We ran r2SCAN on Cu3In2 (P-3m1) and found that its shear modulus is 32 GPa and its E is 88 GPa.

When CaPb3Se4 (Pm-3m) is calculated with r²SCAN+rVV10, the shear modulus is 31 GPa and the E is 77 GPa.

When Pd5Ag2Sb (I4/mmm) is calculated with r2SCAN, the shear modulus is 41 GPa and the E is 111 GPa.

When Cu2ZnSnTe3Se (Cm) is calculated with r²SCAN+rVV10, the shear modulus is 24 GPa and the E is 64 GPa.

We ran r²SCAN+rVV10 on Zr6Mn7 (C2/m) and found that its shear modulus is 59 GPa and its E is 144 GPa.

We ran r2SCAN on AuCrS2 (R-3m) and found that its shear modulus is 32 GPa and its E is 87 GPa.

When TiVGaN (P-3m1) is calculated with r2SCAN, the shear modulus is 122 GPa and the E is 299 GPa.

We ran r2SCAN on Bi3ScO6 (R-3) and found that its shear modulus is 36 GPa and its E is 92 GPa.